DFT (r2SCAN) gives glassy Zr–W–B (50 at.% Zr, 15 at.% W and 35 at.% B) (remark: a learned potential made the glass) a dens. of 7.999 g/cm3, a mean coordination number of 11.3, a mean bond length ⟨d⟩ of 2.816 Å and a formation energy of -0.223 eV/atom.